DFT results

When the (10-10) surface plane of intermetallic Sc4AgCu2Ga (#166) (6.7 Å film) is calculated with PBEsol, the surface energy γ is 1.5 J m⁻². When the (110) surface plane of intermetallic Ru5Pt4 (#139) (11.5 Å film) is calculated with r2SCAN+SOC (remark: doubtful: it includes the strain energy of another functional's geometry), the surface energy γ is 2.3 J m⁻². We ran rigid-ion Morse (force field) on the (101) surface plane of Zn2SiO4 (zinc silicate) (#121) (4.0 Å film) and found that its surface energy γ is 1.0 J m⁻². We ran LDA on the (110) surface plane of GeMo3Si5 (#44) (12.2 Å film) (remark: doubtful: it includes the strain energy of another functional's geometry) and found that its surface energy γ is 2.7 J m⁻². When the (001) surface plane of uranium technetium carbide UTcC2 (#62) (16.4 Å film) is calculated with MS-PBEl (remark: doubtful: it includes the strain energy of another functional's geometry), the surface energy γ is 2.7 J m⁻². We ran r2SCAN on the (110) surface of Sc3Pd2Zn (P4/mmm) (9.3 Å film) and found that its surface energy γ is 1.4 J m⁻². We ran PBEsol on the (100) surface plane of As2Ba4O (#107) (7.6 Å film) and found that its surface energy γ is 0.6 J m⁻². We ran HSE12 on the (110) surface plane of intermetallic Nb3Ir4Zn (#123) (4.0 Å film) (remark: doubtful: it includes the strain energy of another functional's geometry) and found that its surface energy γ is 2.5 J m⁻². When the (100) surface plane of potassium silver vanadium oxide KAg2VO4 (#121) (14.5 Å film) is calculated with PET-MAD-S 1.6+D3(BJ) (machine-learned potential), the surface energy γ is 0.5 J m⁻². When the (110) surface of SrAuAg (Pnma) (4.0 Å film) is calculated with PBEsol, the surface energy γ is 0.8 J m⁻². We ran EAM (force field) on the (100) surface of PdNiAu6 (I4/mmm) (6.0 Å film) and found that its surface energy γ is 1.1 J m⁻². We ran HSE06 on the (110) surface of Heusler HfPd2Sn (Fm-3m) (4.6 Å film) (remark: doubtful: it includes the strain energy of another functional's geometry) and found that its surface energy γ is 1.4 J m⁻². We ran HISS on the (101) surface of Y3Ru2Zn (P4/mmm) (12.9 Å film) (remark: doubtful: it includes the strain energy of another functional's geometry) and found that its surface energy γ is 1.7 J m⁻². When the (100) surface of SrZnRhSn2 (P4/nmm) (6.9 Å film) is calculated with MACE-MPA-0 (machine-learned potential), the surface energy γ is 0.7 J m⁻². We ran r2SCAN on the (11-20) surface of ScZrN2 (R-3m) (4.8 Å film) and found that its surface energy γ is 3.1 J m⁻². When the (101) surface plane of radium cadmium phosphide RaCd2P2 (#139) (12.2 Å film) is calculated with HSE06, the surface energy γ is 0.6 J m⁻². We ran r2SCAN on the (010) surface plane of ordered Ga0.25Al0.75P0.5Sb0.5 (#8) (4.1 Å film) and found that its surface energy γ is 0.6 J m⁻². When the (010) surface plane of CdAs2 (cadmium diarsenide) (#33) (8.5 Å film) is calculated with LDA (remark: doubtful: it includes the strain energy of another functional's geometry), the surface energy γ is 0.8 J m⁻². When the (101) surface plane of niobium vanadium silicide Nb2VSi2 (#127) (12.4 Å film) is calculated with rev-vdW-DF2 (remark: doubtful: it includes the strain energy of another functional's geometry), the surface energy γ is 2.7 J m⁻². When the (010) surface plane of intermetallic W4Mo4Cr (#69) (14.0 Å film) is calculated with vdW-DF-C09 (remark: doubtful: it includes the strain energy of another functional's geometry), the surface energy γ is 3.9 J m⁻². When the (10-10) surface plane of intermetallic YPd2Sn (#194) (7.8 Å film) is calculated with HSE06 (remark: doubtful: it includes the strain energy of another functional's geometry), the surface energy γ is 1.5 J m⁻². When the (100) surface of TiV6Mn2 (C2/m) (4.4 Å film) is calculated with r2SCAN (remark: doubtful), the surface energy γ is 2.4 J m⁻². We ran optB86b-vdW+SOC on the (100) surface plane of strontium chromium nickel phosphide SrCrNiP2 (#119) (3.8 Å film) (remark: doubtful: it includes the strain energy of another functional's geometry) and found that its surface energy γ is 1.4 J m⁻². We ran PBEsol on the (110) surface plane of intermetallic V2Mo (#139) (8.5 Å film) and found that its surface energy γ is 2.8 J m⁻². When the (100) surface plane of rhodium cobalt phosphide RhCoP (#129) (19.2 Å film) is calculated with HSE06 (remark: doubtful: it includes the strain energy of another functional's geometry), the surface energy γ is 2.2 J m⁻². When the (010) surface plane of manganese titanium vanadium sulfide MnTiVS4 (#8) (4.9 Å film) is calculated with r2SCAN (remark: doubtful), the surface energy γ is 0.7 J m⁻². When the (100) surface of IrPdGe (P4/nmm) (7.7 Å film) is calculated with MACE-MPA-0 (machine-learned potential), the surface energy γ is 1.5 J m⁻². When the (010) surface plane of strontium gold silver germanide SrAu2AgGe (#44) (9.0 Å film) is calculated with PBEsol, the surface energy γ is 0.8 J m⁻². When the (110) surface of MgAg2Zn (Fm-3m) (11.3 Å film) is calculated with HSE06 (remark: doubtful: it includes the strain energy of another functional's geometry), the surface energy γ is 0.9 J m⁻². We ran GAM on the (101) surface plane of intermetallic MgCo5Ga4 (#123) (11.2 Å film) (remark: doubtful: it includes the strain energy of another functional's geometry) and found that its surface energy γ is 2.3 J m⁻². When the (100) surface of Ga3Al2P5 (Imm2) (7.7 Å film) is calculated with LDA (remark: doubtful: it includes the strain energy of another functional's geometry), the surface energy γ is 1.1 J m⁻². We ran r2SCAN+rVV10 on the (110) surface plane of intermetallic Y3PdCu2 (#123) (4.9 Å film) and found that its surface energy γ is 1.2 J m⁻².